DFT results

DFT-PBEsol run on ZnCoMn2 (#216) (remark: not the ground state) finished: magnetic moment = 1.7 μB/atom
DFT-HSE06 run on Zn6CoLa (#123) (remark: not the ground state; doubtful) finished: magnetic moment = 0.3 μB/atom
r²SCAN+rVV10 run on TaCo5Zn4 (P4/mmm) finished: magnetic moment = 0.6 μB/atom
HLE17 run on CuSr2N2O8 (#12) finished: magnetic moment = 0.1 μB/atom
DFT-HSE06 run on MgFe2MnN (#123), (001) biaxial strain, ε = +2% finished: magnetic moment = 1.7 μB/atom
DFT-PBEsol run on Pt5CrP (#123), ferromagnetic alignment finished: magnetic moment = 0.5 μB/atom
DFT-PBEsol run on FeB (#63), uniaxial strain ε = +1.5% along [010] finished: magnetic moment = 0.6 μB/atom [lab value: unstrained FeB (FeB type, Pnma): saturation moment per atom = 0.56 μB (bulk magnetic measurements)]
rVV10 run on C4H16Cl4FeN2 (P21/c) finished: magnetic moment = 0.1 μB/atom
DFT-PBEsol run on orthorhombic CuSrO2, uniaxial [010] strain of +2%, laterally clamped finished: magnetic moment = 0.1 μB/atom
DFT-r2SCAN run on Co2PtSc (#123), 90° spiral spin structure (remark: doubtful: it relaxed to a cell whose proportions differ from the given one's by over 8%) finished: magnetic moment = 0.0 μB/atom
vdW-DF-cx run on Ti2CoVSi2 (R3m) finished: magnetic moment = 0.2 μB/atom
AM05 run on Fe2HfO (#65), 120° spiral spin structure finished: magnetic moment = 0.0 μB/atom
DFT-PBEsol run on Sc2FeZn4Ge2 (I4/mmm) finished: magnetic moment = 0.2 μB/atom
r²SCAN+SOC run on PtCoY2 (#123), same cell size and shape as Y2CoNi finished: magnetic moment = 0.2 μB/atom
MS0 run on NiCdRbCsF6 (#216), ferromagnetic configuration finished: magnetic moment = 0.2 μB/atom
HSE03 run on VCo (Pm-3m), +3% uniaxial strain along [111], other dimensions held finished: magnetic moment = 1.0 μB/atom
OFR2 run on Co2Ta (#227) finished: magnetic moment = 0.2 μB/atom
DFT-HSE06 run on Al4Pt2V (#166) (remark: not the ground state) finished: magnetic moment = 0.0 μB/atom
DFT-HSE06 run on Cu2USr2S5 (#12), uniaxial strain ε = +2% along [001] finished: magnetic moment = 0.2 μB/atom
DFT-r2SCAN run on Fe5Al2C3 (R-3m) finished: magnetic moment = 0.7 μB/atom
AM05 run on Pd9Fe2Hf (#123) finished: magnetic moment = 0.7 μB/atom
TASK run on Ti2FeVMn4N2 (#139) (remark: doubtful) finished: magnetic moment = 1.3 μB/atom
DFT-PBEsol run on CuMnYSb2 (#119) (remark: not the ground state) finished: magnetic moment = 0.7 μB/atom
DFT-r2SCAN run on Co2Cu2TeO6 (#12) finished: magnetic moment = 0.6 μB/atom